Simulation summary

At the r²SCAN level, CaZr7Ta8C16 (P-1) shows a density ρ of 9.96 g/cm3, a decomposition energy (negative if stable) of 28 meV atom⁻¹, an atomisation energy per atom of 7.92 eV atom⁻¹ and a total DOS at the Fermi energy of 0.24 per eV per atom. According to r2SCAN+rVV10, Cd2 Mg1 Te3 (Cc, #9) has a density ρ of 5.11 g/cm3, a decomposition energy (negative if stable) of 1 meV atom⁻¹ and an atomisation energy per atom of 2.67 eV atom⁻¹.